DFT results

At the DFT-PBEsol level, Ca4CuAg3Co2O4S4 (C222, #21) shows a calculated density of 5.360 g cm⁻³, an avg. NN distance rNN of 2.326 angstrom, a lattice parameter a of 5.401 angstrom, a cell parameter along the b axis of 18.21 angstrom, a lattice parameter c of 5.401 angstrom and an average nearest-neighbor distance around Cu (CN = 8) of 2.624 angstrom.
According to DFT-r2SCAN, Ti12ZnSn3 (Im-3m, #229) has a calculated density of 5.925 g cm⁻³, an avg. NN distance rNN of 2.881 angstrom, a lattice parameter a of 8.234 angstrom, an average nearest-neighbor distance around Sn (CN = 12) of 2.924 angstrom and an average nearest-neighbor distance around Zn (CN = 12) of 2.874 angstrom.
According to DFT-HSE06, Nb4Ir4Ga2BiSb (I-4, #82) has a calculated density of 11.73 g cm⁻³, an avg. NN distance rNN of 2.590 angstrom, a lattice parameter a of 6.112 angstrom, a lattice parameter c of 12.21 angstrom, an average nearest-neighbor distance around Bi (CN = 4) of 2.699 angstrom and an average nearest-neighbor distance around Sb (CN = 4) of 2.648 angstrom.
According to DFT-r2SCAN, BeCdPb2As4 (I-42m, #121) has a calculated density of 6.552 g cm⁻³, an avg. NN distance rNN of 2.433 angstrom, a lattice parameter a of 6.044 angstrom, a lattice parameter c of 11.59 angstrom and an average nearest-neighbor distance around Pb (CN = 4) of 2.725 angstrom.
According to DFT-HSE06, Ba2HfZrF12 (C222, #21) has a calculated density of 5.343 g cm⁻³, a lattice parameter a of 7.628 angstrom, a cell parameter along the b axis of 11.37 angstrom, a lattice parameter c of 5.535 angstrom, an average nearest-neighbor distance around Zr (CN = 8) of 2.133 angstrom and an average nearest-neighbor distance around Hf (CN = 8) of 2.113 angstrom.
According to DFT-PBEsol, Zr4Co3NiGe4 (I-42m, #121) has a calculated density of 8.066 g cm⁻³, an avg. NN distance rNN of 2.513 angstrom, a lattice parameter a of 5.352 angstrom, a lattice parameter c of 12.81 angstrom, an average nearest-neighbor distance around Co (CN = 12) of 2.629 angstrom and an average nearest-neighbor distance around Ni (CN = 12) of 2.634 angstrom.
At the DFT-r2SCAN level, Ag2Sc2CdInAl2 (Cmmm, #65) shows a calculated density of 6.327 g cm⁻³, an avg. NN distance rNN of 2.993 angstrom, an average nearest-neighbor distance around In (CN = 12) of 3.010 angstrom and an average nearest-neighbor distance around Cd (CN = 12) of 3.007 angstrom.
At the DFT-r2SCAN level, Ta2Co5NiAl4 (I4/mmm, #139) shows a calculated density of 9.359 g cm⁻³, an avg. NN distance rNN of 2.471 angstrom, a lattice parameter a of 3.943 angstrom, a lattice parameter c of 18.78 angstrom, an average nearest-neighbor distance around Co (CN = 8) of 2.532 angstrom and an average nearest-neighbor distance around Ni (CN = 8) of 2.464 angstrom.
At the DFT-PBEsol level, Mn3FeAu8Zn4 (Pm-3m) shows a calculated density of 13.99 g cm⁻³, an avg. NN distance rNN of 2.693 angstrom, a lattice parameter a of 6.250 angstrom, an average nearest-neighbor distance around Mn (CN = 8) of 2.715 angstrom and an average nearest-neighbor distance around Fe (CN = 8) of 2.680 angstrom.
According to DFT-r2SCAN, Sr3Ca3SnSi2 (P-62c, #190) has a calculated density of 3.216 g cm⁻³, an avg. NN distance rNN of 3.212 angstrom, a lattice parameter a of 8.230 angstrom, a lattice parameter c of 9.824 angstrom, an average nearest-neighbor distance around Sn (CN = 9) of 3.399 angstrom and an average nearest-neighbor distance around Si (CN = 9) of 3.312 angstrom.
According to DFT-r2SCAN, Pt2NiTe6 (P-31m, #162) has a calculated density of 8.951 g cm⁻³, an avg. NN distance rNN of 2.633 angstrom, a lattice parameter a of 6.910 angstrom, a lattice parameter c of 5.448 angstrom and an average nearest-neighbor distance around Pt (CN = 6) of 2.695 angstrom.
At the DFT-r2SCAN level, CuNiO2 (I4122, #98) shows a calculated density of 6.290 g cm⁻³, an avg. NN distance rNN of 1.885 angstrom, a lattice parameter a of 4.022 angstrom, a lattice parameter c of 10.07 angstrom, an average nearest-neighbor distance around Cu (CN = 4) of 1.929 angstrom and an average nearest-neighbor distance around Ni (CN = 4) of 1.870 angstrom.
According to DFT-HSE06, Rb2CaZn2Se2S2 (Cm, #8) has a calculated density of 3.835 g cm⁻³, an avg. NN distance rNN of 2.669 angstrom, a lattice parameter a of 15.75 angstrom, a cell parameter along the b axis of 4.098 angstrom, a lattice parameter c of 8.019 angstrom and a lattice angle β of the conventional cell of 109.4 degrees.
At the DFT-r2SCAN level, MgGe2O3 (C2/m, #12) shows a calculated density of 4.196 g cm⁻³, an avg. NN distance rNN of 2.010 angstrom, a lattice parameter a of 9.064 angstrom, a cell parameter along the b axis of 5.167 angstrom, a lattice parameter c of 7.929 angstrom and a lattice angle β of the conventional cell of 112.0 degrees.
At the DFT-r2SCAN level, Cs2GeBr5I (I4mm, #107) shows a calculated density of 4.317 g cm⁻³, an avg. NN distance rNN of 2.835 angstrom, a lattice parameter a of 7.863 angstrom, a lattice parameter c of 10.76 angstrom and a mean nearest-neighbour distance of Br of 2.510 angstrom.
At the DFT-r2SCAN level, GeC7 (Cm, #8) shows a calculated density of 4.526 g cm⁻³, an avg. NN distance rNN of 1.602 angstrom, a lattice parameter a of 10.12 angstrom, a cell parameter along the b axis of 2.679 angstrom, a lattice parameter c of 4.750 angstrom and a lattice angle β of the conventional cell of 116.8 degrees.
At the DFT-PBEsol level, PdAu5 (P2/m) shows a calculated density of 18.29 g cm⁻³ and an average nearest-neighbor distance around Pd (CN = 12) of 2.849 angstrom.
According to DFT-PBEsol, Ca5Ir3S9O3 (P-62m, #189) has a calculated density of 4.745 g cm⁻³, an avg. NN distance rNN of 2.305 angstrom, a lattice parameter a of 11.34 angstrom, a lattice parameter c of 3.497 angstrom, a mean nearest-neighbour distance of O of 2.170 angstrom and a mean nearest-neighbour distance of S of 2.329 angstrom.
At the DFT-r2SCAN level, Au4Pd3 (Immm, #71) shows a calculated density of 16.07 g cm⁻³, an avg. NN distance rNN of 2.829 angstrom, a lattice parameter a of 2.873 angstrom, a cell parameter along the b axis of 3.958 angstrom, a lattice parameter c of 20.13 angstrom and an average nearest-neighbor distance around Pd (CN = 12) of 2.847 angstrom.
According to DFT-HSE06, K2NaGaH6 (Fm-3m, #225) has a calculated density of 2.206 g cm⁻³, an avg. NN distance rNN of 2.051 angstrom, a lattice parameter a of 8.107 angstrom, an average nearest-neighbor distance around K (CN = 6) of 2.877 angstrom and an average nearest-neighbor distance around Na (CN = 6) of 2.270 angstrom.
According to DFT-r2SCAN, La6Ag3Au (Amm2, #38) has a calculated density of 7.661 g cm⁻³, an avg. NN distance rNN of 3.250 angstrom, a lattice parameter a of 5.402 angstrom, a cell parameter along the b axis of 5.408 angstrom, a lattice parameter c of 20.09 angstrom and an average nearest-neighbor distance around Au (CN = 8) of 3.267 angstrom.
At the DFT-HSE06 level, Ga6Al4As5P3Sb2 (C2, #5) shows a calculated density of 4.423 g cm⁻³, an avg. NN distance rNN of 2.447 angstrom, a lattice parameter a of 5.706 angstrom, a cell parameter along the b axis of 28.53 angstrom, a lattice parameter c of 5.706 angstrom and a lattice angle β of the conventional cell of 90.03 degrees.
According to DFT-r2SCAN, Ta2Nb2W5 (Immm, #71) has a calculated density of 16.21 g cm⁻³, an avg. NN distance rNN of 2.758 angstrom, a lattice parameter a of 3.211 angstrom, a cell parameter along the b axis of 9.671 angstrom, a lattice parameter c of 9.676 angstrom and an average nearest-neighbor distance around Nb (CN = 14) of 2.987 angstrom.
At the DFT-r2SCAN level, Mo2Mn2VCo (C2/m, #12) shows a calculated density of 9.143 g cm⁻³, an avg. NN distance rNN of 2.459 angstrom, a lattice parameter a of 8.003 angstrom, a cell parameter along the b axis of 4.682 angstrom, a lattice parameter c of 4.738 angstrom and a lattice angle β of the conventional cell of 122.6 degrees.
At the DFT-r2SCAN level, Ag3SbO4 (P-43n, #218) shows a calculated density of 6.863 g cm⁻³, an avg. NN distance rNN of 2.075 angstrom and a lattice parameter a of 6.270 angstrom.
According to rVV10, AtBr2Cl (Cmc21, #36) has a calculated density of 5.013 g cm⁻³, an avg. NN distance rNN of 2.687 angstrom, a lattice parameter a of 6.777 angstrom, a cell parameter along the b axis of 9.563 angstrom, a lattice parameter c of 8.285 angstrom and a mean nearest-neighbour distance of Cl of 2.582 angstrom.
At the DFT-PBEsol level, PdAu2In3Sn (P-1) shows a calculated density of 10.50 g cm⁻³, an avg. NN distance rNN of 2.728 angstrom, a lattice parameter a of 7.005 angstrom, a cell parameter along the b axis of 7.078 angstrom, a lattice parameter c of 7.628 angstrom and an average nearest-neighbor distance around Sn (CN = 5) of 2.802 angstrom.
At the DFT-HSE06 level, barium orthostannate (Ba2SnO4) (Ama2, #40) shows a calculated density of 5.580 g cm⁻³, an avg. NN distance rNN of 2.127 angstrom, a lattice parameter a of 8.370 angstrom, a cell parameter along the b axis of 10.26 angstrom, a lattice parameter c of 6.338 angstrom and an average nearest-neighbor distance around Sn (CN = 4) of 1.960 angstrom. In the lab, Ba2SnO4 (I4/mmm) shows a density of 6.4 g/cm³ (nanostructure, experimental, nanocrystalline powder, hydrostatic in toluene).
At the r²SCAN+D3(BJ) level, ZrHf2SeS5 (Cm, #8) shows a calculated density of 5.538 g cm⁻³, an avg. NN distance rNN of 2.548 angstrom, a lattice parameter a of 6.330 angstrom, a cell parameter along the b axis of 10.97 angstrom, a lattice parameter c of 5.936 angstrom and a lattice angle β of the conventional cell of 90.08 degrees.
According to DFT-r2SCAN, Sc2Al3Si2 (C2/m, #12) has a calculated density of 3.183 g cm⁻³, an avg. NN distance rNN of 2.547 angstrom, a lattice parameter a of 9.637 angstrom, a cell parameter along the b axis of 3.909 angstrom, a lattice parameter c of 6.368 angstrom and a lattice angle β of the conventional cell of 99.14 degrees.
At the DFT-r2SCAN level, SrBiCuS3 (Cmcm, #63) shows a calculated density of 5.556 g cm⁻³, an avg. NN distance rNN of 2.554 angstrom, a lattice parameter a of 3.995 angstrom, a cell parameter along the b axis of 13.03 angstrom, a lattice parameter c of 10.48 angstrom and an average nearest-neighbor distance around Sr (CN = 6) of 3.060 angstrom.
According to DFT-r2SCAN, TaIrRhCo (P-1, #2) has a calculated density of 16.16 g cm⁻³, an avg. NN distance rNN of 2.678 angstrom and an average nearest-neighbor distance around Ta (CN = 12) of 2.689 angstrom.